Simulation summary

Ni3Al2Si (P212121) was studied in r²SCAN, where its magnetization M equals 0.0 μB per atom. Within VASP (LDA), ballistically displaced Tl in GaAs subjected to −2% strain is found to have a threshold displacement energy of 13.1 eV, a minimum electron energy for atomic displacement of 718 keV, an activation energy for return of 0.393 eV and a relaxation volume of the defect pair of -6.62 Å3. Within PBE, the (001) surface of RbIrSn4 (I4/mcm) is found to have an E$_{vac}$ − E$_{F}$ of 1.3 eV. SrHF (P42/mmc) was studied in r²SCAN, where its average volume per atom equals 16 Å^3/atom.